First-principles data

According to RPBE//rev-vdW-DF2, the reaction MoO2Br2* → MoO2Br* + Br* on Mo(321) precovered with 5.4 Al per nm² (1.11 nm² cell) has an energy of the activated complex relative to the reactant in the gas phase of -2.83 eV. According to r2SCAN+rVV10//rev-vdW-DF2, the reaction CH3OH* → CH3* + OH* on Rh(211) precovered with 1.7 hfac per nm² (1.78 nm² cell, hfac: hexafluoroacetylacetonate) (remark: the same calculation in rev-vdW-DF2 missed its lab check on clean surfaces' barriers; the layer has a lower arrangement that the search missed; the search may have missed a lower arrangement of the layer; any barrier to entering the layer is left out; the slab's lower magnetic state isn't used) has an energy of the activated complex relative to the reactant in the gas phase of 0.15 eV. At the optB88-vdW//rev-vdW-DF2 level, the reaction Ru(chd)(CO)3* → Ru(CO)3* + chd* on Ru(10-15) precovered with 5.9 NH per nm² (1.69 nm² cell, chd: 1,3-cyclohexadiene) (remark: the same calculation in rev-vdW-DF2 missed its lab check on clean surfaces' barriers; the layer rearranges into a higher form than its reference, and a lower one may exist; the search may have missed a lower arrangement of the layer; DFT didn't follow the whole path) shows an energy of the activated complex relative to the reactant in the gas phase of -1.28 eV. At the RPBE//rev-vdW-DF2 level, the dissociation step *Ir(CH2CHCH2)3 → *Ir(CH2CHCH2)2 + *CH2CHCH2 on O/Ir(111) with 5.0 O atoms per nm² already on the surface (supercell area of 1.61 nm²) (remark: any barrier to entering the layer is left out; DFT didn't follow the whole path) shows an energy of the activated complex relative to the reactant in the gas phase of 0.67 eV.